First-principles data

formula	space group	case	method	remark	result
Ru(0001) surface reaction C₆H₆* + O* → c-CCHCHCHCHCH* + OH*	-	-	rev-vdW-DF2	this method missed its lab check	activation barrier from the separately adsorbed reactants 1.84 eV
Si(100)-(2×1), with one F on each dimer atom	-	surface F atom (bonded to Si, and to Hf of the adsorbate; level with the adsorbate-free surface's top heavy atom; one of 2 alike) beside reacted HfCl4 (split into Cl3FHf (with F from the slab, on F) and Cl (on Si)), coverage 0.85 per nm²	PBEsol ΔSCF on r²SCAN+rVV10 geometries	its lab check passed, but had no case like this; other products may be lower	core-level F 1s binding energy (from the vacuum level of the adsorbate-free surface, calibrated to one measured line) 691.98 eV
Nb	#229	P on a lattice site	RPBE	not checked against measurements	formation energy relative to that of P's most stable site 0.00 eV
4H-SiC	-	interstitial Fe, 4H polytype, neutral, 2 unpaired electrons	HSE06 (partly with r²SCAN force constants) + T-matrix	not checked against measurements; leaves out scattering by the defect's spin or reorientation; from a small supercell, whose images affect the defect strongly	resonant phonon-scattering frequency 2.8 THz
thermal RhAl ALD on the Al/Rh-terminated (110) face of RhAl with RhF₆ in the first half-cycle and Al(CH₃CH(CH₂)CH₃)3 in the second	-	doses: 10 Pa for 2 s then 100 Pa for 10 s, with 5 s purges	a mean-field microkinetic model on r²SCAN+rVV10//rev-vdW-DF2 (worse than guessing on published processes)	this model missed its lab check; saturation is unsure, as dense layers rebuild the surface; no growth of RhAl, with solid C favoured; that may be false, as this functional puts deposition too far uphill	net Al growth per cycle (100 °C) 0.00 atoms/nm²; net Rh growth per cycle (100 °C) 0.00 atoms/nm²; net Al growth per cycle (200 °C) 0.00 atoms/nm²; net Rh growth per cycle (200 °C) 0.00 atoms/nm²
Au substituting for Zr in amorphous Zr₆₁Ni₃₉	-	mean over sites	PBEsol on r²SCAN geometries	not checked against measurements; a learned potential made the glass; only 2 sites gave a value	substitution energy (against bulk Au and bulk Zr) -0.30 eV
In-Zn-O in the amorphous phase (In:Zn at. ratio 5:1)	-	In atom (bonded to 5 O at 2.10 to 2.15 Å), defect-free, quenched sample 1	LAK on r²SCAN geometries	such values missed their lab check, which had only other elements; a learned potential made the glass	quadrupole coupling C_Q of ¹¹⁵In 168 MHz
a-InGaZnO₄ slab with 6.9 surface OH per nm²	-	reaction Ru(tmm)(CO)3 → Ru(tmm)(CO)2* + CO (Ru(tmm)(CO)3 = tricarbonyl(trimethylenemethane)ruthenium), 1.16 nm² cell, gas at 10 Pa	transition-state theory on r²SCAN+rVV10	this method missed its lab check on sticking probabilities; one patch of a glass that a learned potential made; the slab has a lower form; with estimated vibrations	Arrhenius activation energy of the reaction from the adsorbed state (250 °C) 1.47 eV; log10 of the prefactor of the reaction from the adsorbed state in s⁻¹ (250 °C) 12.7; log10 of the rate constant of the reaction from the adsorbed state in s⁻¹ (250 °C) -1.5; log10 of the reverse rate constant in s⁻¹ (250 °C) 8.5; log10 of the reaction probability per collision (250 °C) -11.8
amorphous InGaZnO_x (In/Ga/Zn molar ratio 1/2/1)	-	O atom (bonded to 3 Ga; to 1 In and 2 Ga without the defect; 2.85 Å from the defect) at interstitial H (charge -1; as a hydroxyl; nearest metals Zn at 2.3 Å, Ga at 2.4 Å, Zn at 2.9 Å, In at 2.9 Å and Ga at 3.0 Å)	HSE06 on r²SCAN geometries	such values missed their lab check; a learned potential made the glass; metals trap two of the electrons, and in HSE06 such forms are almost never as stable as charge +1; includes a lasting rearrangement of the glass	quadrupole coupling C_Q of ¹⁷O 5.68 MHz
amorphous InGaZnO_x (In/Ga/Zn molar ratio 2/1/3)	-	In atom (neighbours O at 2.07, 2.09 and 2.12 Å; nearest metal In at 3.22 Å; 1.4 Å from the defect) with the most spin in its sphere at an O vacancy (charge +1; the missing O was bonded to 1 In and 2 Zn; nearest metals In at 1.4 Å, Zn at 2.5 Å, Zn at 2.8 Å, In at 3.0 Å and Zn at 3.2 Å)	r²SCAN	a learned potential made the glass; this form is never the stable one in HSE06	net s spin on the atom (in its PAW sphere) 0.126 electrons; net p spin on the atom (in its PAW sphere) 0.088 electrons; net d spin on the atom (in its PAW sphere) 0.004 electrons
amorphous TiSi2O6	-	reaction Ti-O + H2O → Ti-OH + H-O of one molecule with one Ti-O bond, at one 1.79 Å bond picked as typical, with the attacked Ti bonded to 4 O, and the leaving O to 1 Si and 1 Ti at an angle of 165° to the bond	PBE0-D3(BJ) on r²SCAN+rVV10 geometries	a learned potential made the glass; the attacked bond doesn't fully break	calculated gap of the cell at Γ (at the transition state) 5.83 eV; calculated gap of the cell at Γ (in the product) 5.75 eV
ZnO (P63mc) with Ga on 2.78% of the Zn sites (1.2×10²¹ cm⁻³)	-	periodic array of neutral dopants, at the undoped r2SCAN lattice, no spin-orbit coupling	TASK on r²SCAN geometries	the same calculation in HSE06 missed its lab check	calculated change in the band gap on doping (between the host-like band edges) -0.108 eV
dried amorphous SiO2, with strained, exposed Si and 1.4 free OH per nm²	-	Mo atom (bonded to O and 4 Cl, and to O of the surface) of intact adsorbed MoOCl4, coverage 0.69 per nm²	r²SCAN+rVV10	one small patch, and a learned potential made the glass; the surface is metastable, as it has a lower form; at best metastable, as a reacted form is lower	bond length Mo-O 1.66 Å; shortest bond length Mo-Cl 2.24 Å; longest bond length Mo-Cl 2.51 Å; bond length Mo-O (to the surface) 2.25 Å; height above the adsorbate-free surface's top heavy atom 1.7 Å
bare TiN(100) surface	-	reaction MoCl5 → MoCl4* + Cl* at a full inhibitor layer of benzenethiol (bound by PhSH → C6H5S* + ½ H2; 2.8 per nm²), less one molecule per cell,, 1.78 nm² cell, gas at 10 Pa	transition-state theory on r²SCAN+rVV10	not checked against measurements; an unconfirmed saddle; the inhibitors move aside, over an unknown barrier; with estimated vibrations	Arrhenius activation energy of the reaction from the adsorbed state (400 °C) 1.27 eV; log10 of the prefactor of the reaction from the adsorbed state in s⁻¹ (400 °C) 13.2; log10 of the rate constant of the reaction from the adsorbed state in s⁻¹ (400 °C) 3.7; log10 of the reverse rate constant in s⁻¹ (400 °C) 10.1; log10 of the forward rate per site in s⁻¹, ignoring the reverse reaction (400 °C) 3.6
Si–O bond cleavage in Si(OSiH₃)₃-OH (a cluster model of SiO₂) by HF₂⁻ in aqueous solution	-	3 further explicit waters, etchant at 1 mol/L, associative path	ωB97M-V/C-PCM//B3LYP-D4	this method missed its lab check	Gibbs energy barrier at 25 °C (largest rise from the reactants or any minimum reached first) 52.3 kJ/mol; log10 of the Eyring rate per bond in s⁻¹ (25 °C, 1 mol/L of etchant) 3.6
MgF₂(110) slab	-	reaction Mg(HCOO)2* → Mg vacancy + Mg(HCOO)2(g) at a top Mg atom (originally bonded to 5 F), 1.58 nm² cell	ωB97M-V//r²SCAN+rVV10	not checked against measurements; a state may be metastable	desorption energy of the etch product 5.37 eV
wurtzite AlN alloyed with Sc at 25% of the cation sites	-	stress-free, one quasi-random Al36Sc12N48 cell	r²SCAN+rVV10	this method missed its lab check	optical permittivity perpendicular to c 4.79; optical permittivity along c 5.01
amorphous In-Ga-Zn oxide (In:Ga:Zn = 2:1:1)	-	Zn atom (bonded to 4 O; 3.88 Å from the defect) at an O vacancy (charge +2; the missing O was bonded to 1 In, 2 Ga and 1 Zn; nearest metals Ga at 2.1 Å, Ga at 2.2 Å, In at 2.7 Å, Ga at 3.0 Å and Zn at 3.1 Å)	r²SCAN	such values missed their lab check; a learned potential made the glass; includes a lasting rearrangement of the glass	quadrupole coupling C_Q of ⁶⁷Zn 19.9 MHz; field-gradient asymmetry η 0.76
the gas-phase reaction Ru(C2H5)Cp(CO)2 + HOSiH2OSiH2OH → Ru(OSiH2OSiH2OH)Cp(CO)2 + C2H6	-	second reactant: a molecular model of a pair of neighbouring silanols; surface modeled: silica	PBE0-D3(BJ)//ωB97X-D3(BJ)	not checked against measurements; a proton relay through the neighboring OH wasn't searched, and can be far lower; a lower saddle may exist	transition-state enthalpy at 298 K (relative to the separated reactants, singlet path, step 1 of 2) 111.0 kJ/mol
gaseous SbOF2	-	name: difluorooxoantimony	ωB97M-V//ωB97X-D3(BJ)	not checked against measurements; a ground state's spin is unsure	adiabatic ionization energy 11.13 eV
Al(CH3)BrCl adsorbed on Al-terminated Al3Ti(110)	-	-	detailed balance with unit sticking on RPBE//rev-vdW-DF2	the same calculation in rev-vdW-DF2 missed its lab check on binding energies	log10 of the desorption rate constant in s⁻¹ (200 °C) 7.7; log10 of the desorption rate constant in s⁻¹ (300 °C) 9.3; log10 of the desorption rate constant in s⁻¹ (400 °C) 10.4
cubic Y₂O₃	-	substitutional Al on the Y site, on the 8a site with 6 O neighbours at a mean 2.28 Å	r²SCAN with HSE06 band edges + a polaron self-interaction correction	such peaks were too low in GaN	emission peak if radiative (electron capture at charge +1) 3.23 eV
a-Si₃N₄ surface bearing 4.3 NH₂ groups and 4.3 NH groups per nm²	-	reaction N-H* + MoCl5 → N-MoCl4* + HCl at a full inhibitor layer of 2,2,6,6-tetramethyl-3,5-heptanedione (enol) (bound by Hthd + NH2* → C11H19O2* + NH3; 1.7 per nm²), 1.16 nm² cell	HSE06-D3(BJ)//r²SCAN+rVV10	not checked against measurements; a higher saddle may lie on the way; from a constrained structure, not a true saddle; its edge-sharing tetrahedra may be unusually reactive; one patch of a glass that a learned potential made; the slab has a lower form	transition-state energy (relative to the separated reactants) 0.89 eV; shift of the transition-state energy by the inhibitor (inhibited less uninhibited surface, each at its best site) 2.16 eV
bond scission of adsorbed SiH₂OH that gives SiHOH* and H* on molybdenum (321)	-	-	optB88-vdW//rev-vdW-DF2	not checked against measurements	reaction energy (each species adsorbed separately) -0.40 eV